r2SCAN+rVV10//rev-vdW-DF2 run on splitting of surface-bound Si₃H₈ into adsorbed SiH₃SiH₂SiH₂ and one hydrogen adatom on the silicon-terminated (112) face of tetragonal MoSi₂ precovered with 5.6 iodine atoms per square nanometer, in-plane cell area 1.24 nm² (remark: the same calculation in rev-vdW-DF2 missed its lab check on clean surfaces' barriers; the barrier may be far too high, as the path may not begin at the reactant's lowest pose; the surface itself rearranges; the layer rearranges into a higher form than its reference, and a lower one may exist; the search may have missed a lower arrangement of the layer; it binds differently on the clean surface) finished: transition-state destabilization relative to the clean surface, both energies referenced to the gas (positive = less stable) = 0.87 eV
HSE06//r2SCAN+rVV10 run on GaN(10-10), with one NH2 on each top Ga and one H on each top N, after replacing 6.1 NH2 per nm² by Cl, reaction NH2(surface) + HCl(g) → Cl(surface) + NH3(g), 0.99 nm² cell (remark: not checked against measurements) finished: cumulative average reaction energy up to this coverage, starting from zero = -0.89 eV, average ΔE of reaction over the coverage range from 4.1 per nm² to the present coverage = -0.61 eV